Calculated properties

## ordered Ga0.2Al0.8As0.6Sb0.4(11-20) surface (space group #160), d_slab = 4.2 Å
PBEsol results
theoretical minimum vertical band gap: 1.667 eV

## α-lithium gallium oxide(11-20) surface (space group #166), d_slab = 8.7 Å
PBE results
theoretical minimum vertical band gap: 2.676 eV
measured: bulk LiGaO2 (Pna21): band gap 5.2 eV